First-principles data

| Crystal | Space group | System | Functional | Remark | Result |
|---|---|---|---|---|---|
| FeIO6Sr(11-20) surface | P312 | 10.4 Å thin film | r2SCAN | not the ground state; doubtful: two programs disagree under PBEsol | net magnetic moment μ 0.4 μB per atom |
| Ca5SbSn2 | Fmmm | - | r2SCAN+SOC | - | DOS near E_F (about ±0.4 eV) 0.289 states/eV per atom |
| Al2CaPdPt | P4/nmm | neutral V_Ca, 40 atoms per supercell | PBEsol | - | DOS near E_F (about ±0.4 eV) 0.477 states/eV per atom |
| As2ScY2 | P4/mbm | - | LDA | - | DOS near E_F (about ±0.4 eV) 0.775 states/eV per atom |
| Mo3Si3Ti2 | C2/c | Ag_Ti, 1 in every 8 substituted | HSE06 | doubtful: it includes the strain energy of another functional's geometry | ΔE_sub 3.0 eV |
| AlAs3In2(10-10) surface | P-3m1 | 13.6 Å thin film | PBEsol | - | DOS near E_F (about ±0.2 eV) 0.312 states/eV per atom |
| Al4CoPtRu2 | Cmmm | neutral V_Co, 32 atoms per supercell, pure elements as reference | PET-OMat-S (machine-learned potential) | - | defect formation energy 1.3 eV |
| Ge3Hf5 | P6_3/mcm | Sc_Hf (8-fold site), 1 in every 20 substituted | SG4 | doubtful: it includes the strain energy of another functional's geometry | ΔE_sub -0.1 eV |
| ordered LiBr0.5I0.5(110) surface | I-42d | 10.7 Å thin film | HSE06 | - | calculated band gap 5.6 eV |
| Co2NiTe6 | P-31m | 2D form, 1-layer slab | r2SCAN | - | work function Φ 5.1 eV |
| CoLa2O6Pt | P2_1/c | - | r2SCAN | without LO-TO splitting | top zone-centre optical mode 579 cm-1 |
| In4Mo2Sc | I4/mmm | - | PBEsol+DMFT | - | calculated band gap 0.0 eV |
| In5Ga2Te5Se2 | P1 | neutral Se vacancy (next to 6 In), 42-atom cell | HSEsol | - | DOS near E_F (about ±0.4 eV) 0.325 states/eV per atom |
| MgHf2O5 | Cmc21 | neutral H interstitial, 32-atom cell, from the pure elements | r2SCAN+rVV10 | - | defect formation energy 2.0 eV |
| TaMoS3Te | Pm | Cl substituting for S (site 1 of 6), 1 in 12 | vdW-DF3-opt2 | - | DOS near E_F (about ±0.4 eV) 0.473 states/eV per atom |
| beta-mercury(II) sulfide | F-43m | Si_Hg, 1 in every 27 substituted | HSE06 | doubtful: it includes the strain energy of another functional's geometry | ΔE_sub -0.1 eV |